Simulation summary

## CCHCHCCHC(ads) → CCHCHC(ads) + CHC(ads) on O-covered Ru(0001), initial O coverage 9.8 atoms nm⁻², supercell area of 1.02 nm²
r2SCAN+rVV10//rev-vdW-DF2 results
remark: the same calculation in rev-vdW-DF2 missed its lab check on clean surfaces' barriers; the layer rearranges into a higher form than its reference, and a lower one may exist; the barrier may be too low, as DFT didn't follow the whole path
forward barrier E_a,fwd, referenced to the adsorbed reactant: 1.55 eV
reverse activation barrier from the separately adsorbed products: 1.14 eV
ΔΔE_TS (covered − clean, each vs. gas phase): 2.86 eV

## H-transfer step from adsorbed CH2 to the Mo(111) surface, CH2* → CH* + H*
r2SCAN+rVV10//rev-vdW-DF2 results
remark: the same calculation in rev-vdW-DF2 missed its lab check
forward barrier E_a,fwd, referenced to the adsorbed reactant: 0.26 eV